Computed values

PBEsol run on Au2 Ba1 S3 Se1 Si1 (space group P1) finished: formation energy = -0.84 eV/atom
HSE06 run on intermetallic Ta4VMo (space group I4/mmm) finished: formation energy = -0.06 eV/atom
rVV10 run on intermetallic ZrRh (space group Cmcm) (remark: doubtful: it includes the strain energy of another functional's geometry) finished: formation energy = -0.79 eV/atom
TM run on S3 Se1 Sn1 V1 (space group Ima2) (remark: doubtful: it includes the strain energy of another functional's geometry) finished: formation energy = -0.64 eV/atom
SG4 run on intermetallic MgRu2Al3 (space group P4/mmm) (remark: doubtful: it includes the strain energy of another functional's geometry) finished: formation energy = -0.48 eV/atom
PET-MAD-S 1.6 (machine-learned potential) run on iridium aluminum fluoride IrAlF6 (space group R-3) finished: formation energy = -2.64 eV/atom
PBEsol run on Cd3 Hg1 S2 Se1 Te1 (space group Amm2) finished: formation energy = -0.42 eV/atom
PET-OMat-S (machine-learned potential) run on intermetallic Co4Ni2Al9 (space group R3) finished: formation energy = -0.51 eV/atom